When MoPt₂S₄SeTe (No. 1) is calculated with MS-B86bl (remark: doubtful), the conduction-band effective mass is 0.32 m₀.
We ran PET-OMAD-S (machine-learned potential) on tin at the mercury position (SnHg) (10-fold site) in Ba₃Hg₁₀In (No. 12) (1 of 20 replaced) and found that its energy of substitution is -0.06 eV.